Calculated properties

formula; system; functional; remark; reaction energy (final less initial state) [eV]
an N dangling bond (backed by two Si) near the interface of Si3N4 on the polar faces of Al0.25Ga0.75N; 3.3 Å into the amorphous Si3N4 from interface 2, the N face, (000-1), of Al0.25Ga0.75N against Si3N4, total charge 0, reaction: N• + H2 → N-H + H; HISS; "one path at one site in one model; the released atom ends up bonded, not free; an end point may not be fully relaxed; the path dips below its end; the reactants have a lower arrangement; not checked against measurements"; -1.81